First-principles data

Calculations on gaseous TaMe3 with r2SCAN-D4//PBE0-D3(BJ) (remark: a ground state's spin is unsure) yield an E(S = 1) − E(S = 0) of 5.2 kJ/mol.
Calculations on the gas-phase reaction ZnEt2 + HF → ZnEtF + C2H6 with transition-state theory on PBE0-D3(BJ) (remark: not checked against measurements; the barrier from the reactants' complex may be much higher) yield a log10 of the pseudo-first-order rate constant in s⁻¹ at 100 Pa of co-reactant and 200 °C of 0.2, a log10 of the pseudo-first-order rate constant in s⁻¹ at 100 Pa of co-reactant and 300 °C of 0.7 and a log10 of the pseudo-first-order rate constant in s⁻¹ at 100 Pa of co-reactant and 400 °C of 1.0.
Calculations on polar orthorhombic (Pca21) Hf0.5Zr0.5O2 with Lu on 6.25% of the cation sites and Ta on 6.25% of the cation sites (stress-free, one quasi-random Hf14Zr14Lu2Ta2O64 cell, uniform polarization reversal with oxygen crossing the cation planes, through Pbcm) with LDA (remark: not checked against measurements) yield a transition-state energy for polarization switching, relative to the initial polar state of 146.8 meV per formula unit, an energy difference between the reversed and initial states at fixed dopant positions of 0.0 meV per formula unit and a P_s along c (ΔP/2) of 66.7 μC/cm2.
Calculations on a single Cu adatom on W(110) with Bi in a quarter of its top layer with PBEsol (remark: not checked against measurements; the adatom is metastable, as it's lower once it enters or rearranges the surface; the added element's arrangement is assumed) yield an E_d (hopping, easiest direction) of 0.851 eV.
With B2GP-PLYP-D3(BJ)//ωB97X-D3(BJ), we obtain for the gas-phase dissociation TiCpBr2 → TiCpBr + Br (remark: not checked against measurements) a BDE at 0 K of 3.85 eV.
With HSE06 on r2SCAN geometries, we obtain for a Zn atom (neighbours O at 2.02, 2.14, 2.19 and 2.29 Å; H at 1.64 Å; nearest metal Ga at 2.91 Å; 1.64 Å from the defect) at an O vacancy holding one H (charge -1; as H on metal; the missing O was bonded to 2 Ga and 1 Zn; nearest metals Ga at 1.2 Å, Ga at 1.8 Å, Zn at 2.5 Å, Ga at 3.3 Å and Ga at 3.3 Å) in amorphous oxide of Ga and Zn in the atomic ratio 5:1 (remark: such values missed their lab check; a learned potential made the glass; metals trap two of the electrons, and in HSE06 such forms are almost never as stable as charge +1) a C_Q(⁶⁷Zn) of 29.2 MHz and a η (EFG) of 0.10.
Calculations on a surface Hf atom (bonded to 6 O, and to O of the adsorbate; 1.8 Å below the adsorbate-free surface's top heavy atom) beside intact adsorbed BuPO3H2 on surface-hydroxylated m-HfO₂(1̄11) (2.3 OH_t and 2.3 OH_br per nm²) (coverage 0.76 per nm²) with r2SCAN+rVV10 (remark: at best metastable, as a reacted form is lower) yield a shortest Hf-O bond distance of 2.10 Å, a longest Hf–O bond length of 2.25 Å and an interatomic distance of the Hf-O bond (substrate to adsorbate) of 2.11 Å.
Calculations on Al (No. 225) (in shear on (001) along [110], other stresses relaxed) with RPBE (remark: past the first instability in r2SCAN) yield a true stress in shear at 21% strain of 4.67 GPa, a true stress in shear at 24.5% strain of 4.62 GPa and a true stress in shear at 28% strain of 4.35 GPa.
With r2SCAN, we obtain for the C-doped Σ5 (001) twist grain boundary of fcc Rh (interstitial, 2.77 solute atoms per nm²) a minimum C-Rh distance of 1.99 Å, a net Bader charge of the C solute atom of -0.56 e and a normal expansion relative to the clean grain boundary of 0.12 Å.
Calculations on a C atom (bonded to 3 H and C) of intact adsorbed Pt(MeCp)Me3 on clean (001) face of TiSi₂ in the C54 structure (coverage 0.64 per nm²) with r2SCAN ΔSCF on r2SCAN+rVV10 geometries (remark: its lab check passed, but had no case like this; the thin slab distorts; the surface is metastable, as it has a lower form; partly dissociated, with a bond stretched by over 18%; at best metastable, as a reacted form is lower) yield a C 1s binding energy (referenced to the Fermi level, calibrated to one measured line) of 285.18 eV.
With harmonic transition-state theory on rev-vdW-DF2, we obtain for cyclo[C(CH₃)(SiI₃)CHCHCHCH]* → cyclo[C(CH₃)(SiI₂)CHCHCHCH]* + I* on the Sc/Si-terminated ScSi(010) surface (axes c < a < b) (remark: this method missed its lab check on barriers; a pose with a barely broken bond is lower; the program warned about an electronic state; it probably has a faster way to split; no saddle, as the path falls straight to the products; a reactant or product has no intact minimum) a 300 °C reverse rate constant per site at unit coverages, log10(k/s⁻¹) of 3.2.
With transition-state theory on r2SCAN+rVV10, we obtain for the reaction Al-O + H2O → Al-OH + H-O of one molecule with one Al-O bond in a-Zr₂Al₂O₇ (at one 2.08 Å bond picked as typical, with the attacked Al bonded to 5 O, and the leaving O to 2 Al and 2 Zr at angles of 91°, 94° and 109° to the bond) (remark: not checked against measurements; a learned potential made the glass; other bonds change too; no tunnelling or back reaction) a log10 prefactor (s⁻¹, incl. ZPE term, 25 °C) of 14.1, a log10 prefactor (s⁻¹, incl. ZPE term, 400 °C) of 13.7 and a log10 prefactor (s⁻¹, incl. ZPE term, 900 °C) of 13.7.